Computed values

[PBE0-D3(BJ)] gas-phase reaction SiF3(NMe2) → SiF3 + NMe2 (remark: not checked against measurements): bond dissociation enthalpy at 298 K = 420.3 kJ mol⁻¹, reaction entropy at 298 K and 1 bar = 183 J/(mol K)
[r²SCAN+rVV10] freestanding (112)-oriented tetragonal HfO2 (P42/nmc) thin film with a thickness of 8 cation layers, indexed on a 3.6 × 3.6 × 5.2 Å cell, with 1 × (O replaced by NH) on each face per 36 Å² cell (remark: not checked against measurements; it may have no barrier to the lower form; sensitive to the arrangement of H; only metastable): absolute vacuum-level difference between the two surfaces = 0.00 eV, ionisation potential shift relative to the clean slab (measured from the bulk valence band maximum, averaged over the two faces) = 1.09 eV
[ωB97X-D3(BJ)] gaseous Ta(NtBu)(OH)⁻, doublet, anion of: (tert-butylimido)(hydroxo)tantalum: ZPE correction = 3.748 eV
[r²SCAN + T-matrix and Boltzmann transport] sapphire (aluminum(III) oxide), vanadium-on-Al substitution, charge -1, 3 unpaired electrons, no free-carrier scattering, 1e20 defects/cm³, averaged over directions (remark: this method missed its lab check on dopants that give free carriers; the defect's scattering is probably a little low; leaves out scattering by the defect's spin or reorientation): κ_lat at 300 K with boundary scattering (L = 20 nm) = 11.9 W/m·K, κ_lat at 300 K with boundary scattering (L = 100 nm) = 19.6 W/m·K, κ_lat at 300 K with boundary scattering (L = 1000 nm) = 29.0 W/m·K
[PBEsol on HSE06 geometries] InGaZnO4 (indium gallium zinc oxide) (space group P2/m), Si–vacancy complex (Si_Ga–V_Ga), Ga and Zn ordered in rows, charge -1, spin 1/2, about C1 symmetry, nucleus: O with 2 Ga at 1.89 to 2.20 Å and 2 Zn at 1.98 to 1.99 Å, 2.55 Å from the atom with the most spin (remark: this charge is never the stable one; the sign means little, as η is near 1): ¹⁷O NQCC = 3.33 MHz
[rev-vdW-DF2//r²SCAN+rVV10] Mo(110)-(2×1)-O (0.5 ML, threefold hollow sites), inhibitor layer of butanethiol (bound by BuSH → C4H9S* + ½ H2), 1.82 nm² cell (remark: r2SCAN+rVV10 missed its lab check on layers' densities and losses): coverage-dependent reaction energy per added molecule (0 to 0.6 molecules per nm²) = -2.04 eV, coverage-dependent reaction energy per added molecule (0.6 to 1.1 molecules per nm²) = -2.00 eV, coverage-dependent reaction energy per added molecule (1.1 to 1.7 molecules per nm²) = -1.94 eV, coverage-dependent reaction energy per added molecule (1.7 to 2.2 molecules per nm²) = -1.92 eV, coverage-dependent reaction energy per added molecule (2.2 to 2.8 molecules per nm²) = -2.02 eV, coverage-dependent reaction energy per added molecule (2.8 to 3.3 molecules per nm²) = -1.72 eV
[ωB97M-V//r²SCAN+rVV10] otherwise H-covered Si(001)-2×1, reaction SiH2CH3* + H* → SiH2* + CH4(g) (elimination from an adsorbed fragment; the group's CH3 leaves with the other site's H) at the two atoms of one dimer (Si-SiH2CH3 and Si-H), 2.36 nm² cell (remark: not checked against measurements; may be too high, as the path was followed without spin): activation barrier = 3.06 eV
[transition-state theory on r²SCAN+rVV10] NiAl(110) with 6.5 Cl per nm² on its terrace, etch step *AlCl + *Cl → AlCl2(g) (the Al is an adatom, and takes Cl from the terrace), 0.92 nm² cell (remark: not checked against measurements; the products lie above the transition state): base-10 logarithm of the rate constant over the barrier, in s⁻¹, at 25 °C = 10.7, base-10 logarithm of the rate constant over the barrier, in s⁻¹, at 250 °C = 11.5, base-10 logarithm of the rate constant over the barrier, in s⁻¹, at 600 °C = 11.9
[r²SCAN-D4//ωB97X-D3(BJ)] loss of neutral OH on electron ionization of gas-phase Sb(OH) to leave Sb⁺ and 2 free electrons (remark: not checked against measurements; an atom's spin-orbit lowering may be too small): thermochemical onset at 0 K = 11.91 eV
[RPBE-D3//r²SCAN+rVV10] AlMe3 adsorbed on α-cristobalite SiO2(101) with 4.9 single silanols per nm², coverage 0.61 per nm², intact (remark: the same calculation in r2SCAN+rVV10 missed its lab check): adsorption energy relative to ½ Al2Me6 = -0.46 eV
[PBE0-D3(BJ)//ωB97X-D3(BJ)] gas-phase ion-pair formation e⁻ + Hf(OMe)3 → Hf(OMe)2⁺ + OCH3⁻ + e⁻ (remark: not checked against measurements): thermochemical onset at 0 K = 9.48 eV
[RPBE//rev-vdW-DF2] Pd5Al3 (space group Pbam) (remark: not checked against measurements; counts from a falsely ferromagnetic state of an element): Gf at 200 °C (harmonic phonon calculation) = -0.824 eV per atom, Gf at 300 °C (harmonic phonon calculation) = -0.824 eV per atom, Gf at 400 °C (harmonic phonon calculation) = -0.824 eV per atom
[PBEsol + Kubo-Greenwood] a-Ru80Si20, melt-quenched, atoms at rest (remark: the same calculation in r2SCAN missed its lab check on glasses; a learned potential made the glass): residual electrical resistivity ρ_res = 125 uOhm cm
[DFT-HSE06] N-doped amorphous In-Ga-O (one N_O, In:Ga = 1:1), at an O site originally bonded to Ga at 1.84 Å, Ga at 1.86 Å, In at 2.08 Å (remark: a learned potential made the glass; not checked against measurements, and a related check on crystals missed; one site in one model): (+1/−1) defect level above the top of the valence band = 2.21 eV
[DFT (LDA)] wurtzite AlN co-doped with Zn (8.33% of cation sites) and Hf (8.33% of cation sites), (0001) film at +1% biaxial strain, one quasi-random Al40Zn4Hf4N48 cell (remark: not checked against measurements): low-frequency dielectric constant for E ⊥ c, clamped cell = 9.04, static dielectric constant along c at fixed strain = 12.19
[DFT-r2SCAN] wurtzite AlN doped with 8.33% Y on the cation sites, (0001) film at +1% biaxial strain, one quasi-random Al44Y4N48 cell, single domain (remark: not checked against measurements): piezoelectric stress constant e33 = 1.85 C/m², piezoelectric stress constant e31 = -0.58 C/m², piezoelectric stress constant e15 = -0.25 C/m², e31,eff of a substrate-clamped thin film = -1.24 C/m²
[r²SCAN + defect scattering theory] CaSi (space group Cmcm) (remark: not checked against measurements; this defect holds the excess only above a site fraction of about 2e-04 at 400 °C): ρ0 per at.% of excess Si, dilute limit, excess accommodated by off-center Si_Ca antisites = 56.9 uOhm cm
[DFT-r2SCAN] AlN in the layered hexagonal phase, with the layers constrained to be flat, clamped to the wurtzite phase's (0001) plane at 0% biaxial strain (remark: not checked against measurements): unit-cell dimension a = 3.107 Å, cell parameter c = 4.405 Å
[HSE06-D3(BJ)//r²SCAN+rVV10] amorphous Ta2O5 film surface with an areal OH density of 4.7/nm², reaction O-H* + HfCl4 → O-HfCl3* + HCl, 1.27 nm² cell (remark: not checked against measurements; one patch of a glass that a learned potential made; other bonds change too; the slab has a lower form): ΔEr for non-interacting reactants going to non-interacting products = -1.60 eV, ΔE_des (gaseous product) = 0.43 eV
[LAK on r²SCAN geometries] monoclinic Ga2O3 (β phase, C2/m) with a substitutional W density of 6.3×10²⁰/cm³ (1.67% of the Ga lattice sites), periodic array of neutral dopants, site beside 6 O, at the undoped r2SCAN lattice, site symmetry m, no spin-orbit coupling (remark: not checked against measurements; dopant states pin the Fermi level, so the carrier count is an estimate): W character at the bottom of the conduction band = 5.4 %, conduction band edge spin splitting (minority minus majority) = 0.011 eV
[HSE06-D3(BJ)//r²SCAN+rVV10] a-Si2N2O slab carrying 1.7 NH2, 3.4 OH and 3.4 NH per nm² of surface, etch step (*NH)2(*O)Si(OH) + HF(g) → (*NH)(*O)SiF(OH) + *NH2 (HF breaking the Si-N back bond), at the Si that starts bonded to O at 1.62, O at 1.66, N at 1.70 and N at 1.73 Å, whose 1.73 Å bond breaks, 1.18 nm² cell (remark: not checked against measurements; one patch of a glass that a learned potential made; one site of one small amorphous model; the surface is metastable, as it has a lower form): reactant adsorption energy (negative if bound) = -0.82 eV, reaction energy ΔE at the best site identified (product minus isolated reactants) = -1.10 eV
[r²SCAN-D4/SMD//B3LYP-D4 with no outer waters] aqueous conversion of [Sn(C6H5N3)(H2O)3]²⁺ (distorted seesaw, singlet, ligand bound by 1 ring N, protonated at ring N) to [Sn(C6H5N3)(H2O)2]²⁺ (trigonal pyramidal, singlet, ligand bound by 1 ring N, protonated at ring N), balanced by liquid water; ligand, in any protonation state: benzotriazole (remark: not checked against measurements): ΔG°(25 °C) = 15.1 kJ mol⁻¹
[rev-vdW-DF2//r²SCAN+rVV10] clean Pt(111), reaction Hf(NEtMe)4 → Hf(NEtMe)3* + NEtMe* (Hf(NEtMe)4 = tetrakis(ethylmethylamido)hafnium), 1.07 nm² cell (remark: not checked against measurements; its electronic state is in doubt): adsorbed-product state energy with respect to the isolated reactants = -3.28 eV
[optB88-vdW//rev-vdW-DF2] the reaction (CH3)3CNH2* → CH3C(CH2)(CH3)NH2* + H* on Ru(0001) precovered with 1.9 (EtCp) per nm², 1.59 nm² cell (remark: the same calculation in rev-vdW-DF2 missed its lab check on clean surfaces' barriers; the clean surface's cell may differ in width): change in transition-state energy from the clean surface, with both energies relative to the gas = 0.37 eV
[DD-PBE0 on HSE06 geometries] beta-trisilicon tetranitride (space group P63/m), C–O complex (C_Si–O_N), charge 0, spin 1/2, on the N site with 3 Si at a mean 1.73 Å, about Cs symmetry, nucleus: Si with 4 N at 1.73 to 1.78 Å, 2.9 Å from the atom with the most spin, mean of 2 alike (remark: the isotropic part lacks core polarization): isotropic ²⁹Si hyperfine parameter A_iso = -43.1 MHz, anisotropic ²⁹Si hyperfine constant b (A∥ = a + 2b) = -3.10 MHz
[DFT-r2SCAN] GaN (gallium mononitride), Zn–vacancy complex (Zn_Ga–V_N), charge +2, atom: Zn with 3 N at 1.93 to 1.94 Å, part of the defect: Zn Bader charge q (ground state) = 1.01 e
[CCSD(T)//ωB97X-D3(BJ)] gas-phase dissociation TaCl(OEt) → Ta(OEt) + Cl (remark: not checked against measurements; a ground state's spin is unsure; spin-contaminated): dissociation energy at 0 K = 5.31 eV
[RPBE-D3//r²SCAN+rVV10] SiH2(NHtBu)2 adsorbed on hydroxylated hexagonal La2O3(0001), with 10.0 OH per nm², coverage 0.83 per nm², intact (remark: not checked against measurements; one of several forms of this termination; the surface is metastable, as it has a lower form; a bond of the surface opens): energy of adsorption, negative when adsorption is favorable = -1.01 eV
[HSE06 ΔSCF on r²SCAN+rVV10 geometries] gaseous tris(dimethylamido)aluminium (Al(NMe2)3), C atom (bonded to 3 H and N; one of 6 alike), isolated molecule (remark: its lab check passed, but lacked some of these elements): C 1s binding energy (referenced to the vacuum level, calibrated to one measured line) = 291.06 eV, C 1s BE shift from C with 4 bonded H neighbors in CH4 vapor = 0.22 eV
[RPBE on r²SCAN geometries] CuAl2 (copper dialuminide) (space group I4/mcm), Ge diffusing by the vacancy mechanism, on Al's site, paired with a vacancy of Al (remark: not checked against measurements; activation energies built on it missed their lab check): diffusion barrier along [001] = 0.62 eV, upper bound on Em for in-plane migration in (110) = 0.71 eV, upper-bound activation energy for migration in three dimensions = 0.94 eV, energy of the highest solute–vacancy exchange transition state above the lowest-energy solute–vacancy pair = 0.62 eV
[PBEsol on r²SCAN geometries] clean Cu(111), one impact of a neutral 25 eV Ar atom, incident along the normal, aimed at a point 0.1 Å from the middle of the widest gap between the top atoms, on a line that passes 1.36 Å from Cu at the top and 1.47 Å from Cu at the top, slab at 0 K, at the moment of the greatest force on the projectile (remark: not checked against measurements; one trajectory, not a mean): potential energy with respect to the substrate at rest and the projectile at infinite separation = 12.36 eV
[B2GP-PLYP-D3(BJ)//ωB97X-D3(BJ)] gaseous Cu(thd), name: (2,2,6,6-tetramethyl-3,5-heptanedionato)copper (remark: not checked against measurements): vertical EA = 0.09 eV, adiabatic electron affinity (EA_a) = 0.37 eV, first VDE of the corresponding monoanion = 0.87 eV